DFT results

## periclase (magnesia), oxygen vacancy, charge +1, spin 1/2, about Oh symmetry, nucleus: Mg with 5 O at 2.01 to 2.09 Å, with the most spin, mean of 6 alike
r2SCAN on HSE06 geometries results
remark: the isotropic part lacks core polarization
isotropic HFCC of magnesium-25: -9.69 MHz
anisotropic ²⁵Mg hyperfine coupling constant b (A∥ = a + 2b): -1.40 MHz